Computed values

* otherwise clean Si(001)-2×1, with its top layer of Ge, reaction BCl* → B* + Cl* (decomposition of an adsorbed fragment; the group's Cl moves to a surface Ge atom that is two bonds from its site) bridging the two atoms of one dimer (Ge and Ge), 2.36 nm² cell: r²SCAN+rVV10 (remark: a state with two lone dangling bonds may have a lower, spin-polarized form; the reference surface isn't in its lowest form) d_Cl–Ge (newly formed bond, final state) 2.21 Å